Bi3CoO7 (Ama2); r2SCAN+U; formation energy -1.2 eV per atom
CuCo4S8 (F-43m); r2SCAN meta-GGA; formation energy -0.4 eV per atom
Sc2CoPt (Fm-3m); r2SCAN meta-GGA; formation energy -0.9 eV per atom
LiHgO (C2/m); r2SCAN+rVV10; formation energy -1.1 eV per atom
TaCo2Cu (P4/mmm); r2SCAN meta-GGA; formation energy 0.0 eV per atom
Rb3BaMg2H9 (P-3m1); r2SCAN meta-GGA; formation energy -0.3 eV per atom
NbMnAl2 (P4/mmm); r2SCAN meta-GGA; formation energy -0.4 eV per atom
Gd2PtAl4Ge2 (I4/mmm); r2SCAN meta-GGA; formation energy -0.8 eV per atom
Zr4Mo2Ga3C3 (C2/c); r2SCAN meta-GGA; formation energy -0.7 eV per atom
Fe2Pt3Ag (P4/mmm); r2SCAN meta-GGA; formation energy -0.3 eV per atom
SrAgGaF6 (P-31c); r2SCAN meta-GGA; formation energy -2.9 eV per atom
Rb3AgPu2O9 (P-3m1); r2SCAN+U; formation energy -2.0 eV per atom